Calculated properties

1. triclinic C14H16N2O8Zn (space group P-1): r2SCAN+rVV10 hole density of states mass 3.8 m_e, effective density of valence states at 300 K 1.9e+20 per cm³, distance to the next valence band 0.35 eV
2. orthorhombic La3 Pt3 Zn1 (space group Cmcm): r²SCAN formation energy -1.08 eV per atom
3. rhombohedral Ac1 Cl6 Cs1 Tl2 (space group R3): r2SCAN+rVV10 electron density of states mass 3.4 m_e, effective density of conduction states at 300 K 1.6e+20 per cm³, distance to the next conduction band 0.24 eV, hole mass 2.7 m_e, hole density of states mass 2.5 m_e, effective density of valence states at 300 K 9.7e+19 per cm³
4. hexagonal Ge3 O1 Y5 (space group P63/mcm): r²SCAN field gradient Vzz (Ge) 7.52 ×10²¹ V/m², field gradient's asymmetry (Ge) 0.03, quadrupole coupling size (Ge) 35.6 MHz, highest NQR line (Ge) 5.94 MHz, field gradient Vzz (O) 0.96 ×10²¹ V/m², field gradient's asymmetry (O) 0.00
5. tetragonal C2 Ca1 Co1 Mn1 (space group I-4m2): r²SCAN states at the Fermi level per eV per atom of its element (Ca 3d) 0.26, states at the Fermi level per eV per atom of its element (Mn 3d) 0.93, states at the Fermi level per eV per atom of its element (Co 3d) 0.76, states at the Fermi level per eV per atom of its element (C 2p) 0.23
6. orthorhombic Al1 B2 Zr2 (space group Cmmm): r²SCAN resistivity times mean free path along worst axis 28.0 ×10⁻¹⁶ Ω m²
7. tetragonal As1 La1 O1 Pd1 (space group P4/nmm): r²SCAN shear modulus 39.6 GPa, Young's modulus 104 GPa, Poisson ratio 0.31, density 7.45 g/cm³, hydrostatic bulk modulus 87.9 GPa, universal anisotropy index 0.51
8. rhombohedral La2 Rh3 Sn1 (space group R-3m): r²SCAN field gradient Vzz (Sn) -6.43 ×10²¹ V/m², field gradient's asymmetry (Sn) 0.00